Calculated properties

At the HSE06 level, ordered MgTe0.75S0.25 (space group Cm, No. 8) shows a volume of 30.5 Å³/atom.
At the r²SCAN+D3(BJ) level, I_S (site 3 of 5) in a sheet of Mo3S5Te (1 of 15 replaced) (remark: doubtful) shows an ionization energy of 4.20 eV.
According to r²SCAN, titanium(II) telluride (space group P-6m2, No. 187) has a lattice constant a of 3.675 Å, a lattice constant c of 3.633 Å, a density of 6.857 g/cm³, a mean distance to the nearest neighbour of 2.793 Å and a mean distance from Ti to its 6 nearest neighbours of 2.793 Å.
According to r²SCAN+D3(BJ)-ATM, RbICl (100) (space group P-1, No. 2) (film thickness 4.6 Å) has an electron affinity of 3.47 eV.
According to r²SCAN, Sb_S (site 1 of 3) in monoclinic gallium sesquisulfide (1 of 24 replaced) has a net spin moment of the cell of 1 μB and a largest spin moment on one atom of 0.318 μB.
According to r²SCAN, Co_Ni in Ru5Ni (space group R32, No. 155) (1 of 4 replaced) has a density of states within about 0.4 eV of the Fermi level of 0.953 states/eV per atom.
At the r²SCAN+D3(BJ)-ATM level, In3AlGa3P2As5 (space group Cm, No. 8) shows a mean electron effective mass of 0.07 m_e.
At the optPBE-vdW level, Ba3Ga2 (110) (space group C2/c, No. 15) (film thickness 6.1 Å) (remark: doubtful: it includes the strain energy of another functional's geometry) shows a surface energy of 0.38 J/m2.
According to r²SCAN, neutral Sb_Zr in Hf2Zr3Sb3 (space group P6_3/mcm, No. 193) (supercell size: 32 atoms) has a density of states within about 0.4 eV of the Fermi level of 0.581 states/eV per atom.
At the HSE06 level, Zn2ZrGe2 (110) (space group Cmcm, No. 63) (film thickness 11.2 Å) (remark: doubtful: it includes the strain energy of another functional's geometry) shows a surface energy of 1.36 J/m2.
According to PBEsol, neutral In_As (site 1 of 5) in In4Al2As5Sb (space group P3m1, No. 156) (36-atom supercell, elemental reference states) has a formation energy of 2.40 eV.
According to HSE06, RbKSrCr2O8 (space group R3m) has a volume of 15.8 Å³/atom.